- TiWNb2Co8 (P3m1): SevenNet-0 (machine-learned potential) shear modulus (Hill average) 49.60 GPa, Young's modulus (Hill average) 138.1 GPa, elastic constant C11 302.6 GPa, elastic constant C12 178.5 GPa, elastic constant C13 165.0 GPa, elastic constant C33 295.5 GPa
- stannic chloride (P2/c), (001)-plane biaxial strain: +2.4%: PBE+D3(BJ) volume 28.2 Å³ per atom
- InGaNb2S4Se4, freestanding sheet, at the lattice parameters of ScInNb2S4Se4: DFT-HSE06 calculated band gap 0.41 eV
- HfTiGe2O8 (I-4): DFT-PBE density 6.752 g/cm³, mean distance to the nearest neighbour 1.851 Å, lattice constant a 4.832 Å, lattice constant c 10.53 Å, mean distance from the Ti site to its 8 nearest neighbours 2.139 Å
- cupric sulfide (P6_3mc): rev-vdW-DF2 calculated band gap 0.00 eV
- antimony(III) sulfide (R-3m): PBE+D3(BJ) elastic constant C33 40.79 GPa, elastic constant C44 23.74 GPa
- WC-type chromium monocarbide, (0001)-plane biaxial strain: -2%: rSCAN volume 7.9 Å³ per atom
- HfSnSe2Te2, freestanding sheet: DFT-PBEsol density of states within about 0.2 eV of the Fermi level 0.251 states/eV per atom
- Ni4GeSi (Pmn2_1), +2% axial strain along [010] at fixed cross-section: PET-MAD-S 1.6 (machine-learned potential) energy relative to the unstrained cell 2.169 meV/atom, uniaxial stress, positive in tension 3.025 GPa
- 2H-gallium(III) antimonide, -1.5% strain applied along the [11-20] axis: SevenNet-0 (machine-learned potential) energy relative to the unstrained cell 0.960 meV/atom, uniaxial stress, positive in tension -0.678 GPa
- Mg3ZnO4 (P-6m2): DFT-PBEsol lowest optical phonon at the zone centre (negative if imaginary) 149.6 cm⁻¹, mean electronic relative permittivity 3.388
- Zn3SeTe2 (P-3m1): PET-OMAD-S (machine-learned potential) volume 21.2 Å³ per atom
- ZrTi2Mo2N5 (C2/m), (001)-plane biaxial strain: -3%, cell clamped out of plane: DFT-PBE density of states within about 0.2 eV of the Fermi level 0.433 states/eV per atom, energy relative to the unstrained cell 44.77 meV/atom, mean in-plane stress, positive in tension -24.51 GPa
- Bi3AlO6 (R3), -3% biaxial strain in the (0001) plane: PET-OMAD-S+D3(BJ) (machine-learned potential) volume 13.4 Å³ per atom
- ScInN2 (P4/mmm), -3% axial strain along [110] at fixed cross-section: HSEsol calculated band gap 1.70 eV
- TiWGe (P-62m), (11-20)-plane biaxial strain: +1%: optB88-vdW density of states within about 0.2 eV of the Fermi level 0.888 states/eV per atom
- rocksalt zirconium mononitride: MS2 density of states within about 0.2 eV of the Fermi level 0.332 states/eV per atom, mean Fermi velocity 10.22 10⁵ m/s
- Cs2Ba3Sr3 (R3m): DFT-PBE density of states within about 0.2 eV of the Fermi level 1.668 states/eV per atom
- Ga5AlP4As2 (Cm): DFT-PBEsol (remark: without LO-TO splitting) top optical phonon 427 cm⁻¹
- Ta2Nb3P5 (Amm2): PET-OMAD-S (machine-learned potential) lowest optical phonon at the zone centre (negative if imaginary) 99.36 cm⁻¹
- Nb3RuN4 (P3m1): DFT-r2SCAN density of states within about 0.2 eV of the Fermi level 0.391 states/eV per atom
- PbSi2N4 (P2_1/m): PET-OMAD-S (machine-learned potential) volume 13.0 Å³ per atom
- Ce2YScO6 (P3m1): SevenNet-0 (machine-learned potential) elastic constant C11 172.9 GPa, elastic constant C12 148.3 GPa, elastic constant C13 77.95 GPa, elastic constant C33 121.4 GPa, elastic constant C44 52.02 GPa
- NaAlSi (P4/nmm), -0.75% strain applied along the [001] axis: PET-MAD-S 1.6 (machine-learned potential) (remark: without LO-TO splitting) top optical phonon 400 cm⁻¹